## AlN, Zn(Al), charge 0, spin 1/2, about C3v symmetry, nucleus: N with 3 Al at 1.85 to 1.89 Å and 1 Zn at 1.97 Å, 3.3 Å from the atom with the most spin, mean of 3 alike
DFT-HSE06 results
isotropic hyperfine parameter A_iso of ¹⁴N: 1.91 MHz
¹⁴N anisotropic hyperfine constant b (A∥ = a + 2b): 2.88 MHz
quadrupolar coupling constant CQ for nitrogen-14: 0.92 MHz
η_EFG: 0.50
Voronoi atomic spin population ρ: 0.052 electrons
s-orbital spin population in the atom's PAW sphere: 0.001 electrons